HSE06-D3(BJ)//r2SCAN+rVV10 with a ωB97M-V cluster correction gives the reaction H2Se(g) → SeH* + H* (dissociative adsorption) at two bonded surface atoms (bare Si and bare Si) on otherwise H-passivated Si(110) surface (1.25 nm² cell) (remark: not checked against measurements) an adsorption energy prior to reaction, negative for binding of -0.87 eV and a reaction energy ΔE, separated reactants → product of -2.94 eV.